unsupported (001) nanosheet comprising 6 cationic layers of m-Hf<sub>0.5</sub>Zr<sub>0.5</sub>O<sub>2</sub> (P21/c), Hf and Zr in alternate planes, 2×1 cell, bare, doped with 1 Ta for Hf and 1 N for O per 53 Å² cell, dopants in the outermost cation layer at the face with the lower vacuum level before doping by r²SCAN+rVV10 (remark: not checked against measurements) → shortest distance from Ta to N 2.01 Å, mean change in the bond vectors far from the dopants 0.00 Å
homogeneous gas reaction SiCl(CH<sub>3</sub>)<sub>3</sub> + OH → SiCl(CH<sub>2</sub>)(CH<sub>3</sub>)<sub>2</sub> + H<sub>2</sub>O (abstraction route) by PW6B95-D3(BJ)//ωB97X-D3(BJ) (remark: the same calculation in ωB97M-V missed its lab check on activation energies) → activation enthalpy at 298 K (from separated reactants, doublet path) -9.3 kJ/mol
(2×2)-O/Ru(0001) (0.25 ML, hcp hollow), Si atom (bonded to 4 I, and to O of the surface) of intact adsorbed SiI4, areal coverage of 0.99 per square nanometer by RPBE ΔSCF on r²SCAN+rVV10 geometries (remark: not checked against measurements; at best metastable, as a reacted form is lower) → core-level Si 2p3/2 binding-energy shift (relative to Si bonded to 4 I in gaseous SiI4, after adding the adsorbate-free surface's work function) -2.27 eV
beta-Si<sub>3</sub>N<sub>4</sub>, C<sub>Si</sub>-Hf<sub>Si</sub>, total magnetic moment 1 μB for q = +1 and 0 μB for q = 0, metastable configuration at q = 0 by HSE06 (remark: such barriers missed their lab check, and real ones can be far lower) → Marcus capture barrier (hole capture at charge 0) 0.00 eV
SiO<sub>2</sub> in a low-density amorphous state, reaction Si-O + NH3 → Si-NH2 + H-O of one molecule with one Si-O bond, post-reaction structure for a 1.63 Å scissile bond chosen as representative, where the attacked silicon had 4 O ligands and the leaving oxygen bound 2 Si at 136° to the bond by r²SCAN+rVV10 (remark: the glass is a bond-switching model) → Bader charge of the attacked Si 3.23 e, Bader charge of the leaving O -1.50 e, Bader charge of the molecule's N -1.62 e, Bader charge of the transferred H 0.65 e
reaction C6H6* → cyclo[CCHCHCHCHCH]* + H* on Si-terminated Mo3Si(110) precovered with 17.7 Si per nm², 1.35 nm² surface supercell by RPBE//rev-vdW-DF2 (remark: the search may have missed a lower arrangement of the layer; the reactant is unbound in this method, so this means little) → activation barrier from the adsorbed reactant 0.91 eV
adlayer of Cp on Al/Cu-terminated θ-CuAl2(101), 1.88 nm² surface supercell by rev-vdW-DF2 → work function (4.8 per nm²) 4.34 eV, mean Bader charge per adsorbate (4.8 per nm²) -0.66 e, work function (5.3 per nm²) 4.46 eV, mean Bader charge per adsorbate (5.3 per nm²) -0.67 e
monoclinic ZrO<sub>2</sub> (space group P2<sub>1</sub>/c), Mn<sub>Zr</sub>, charge -1, spin 2, about C1 symmetry, nucleus: O with 2 Zr at 2.00 to 2.08 Å and 1 Mn at 2.18 Å, 2.18 Å from the atom with the most spin by HSE06 → net p spin on the atom (in its PAW sphere) 0.037 electrons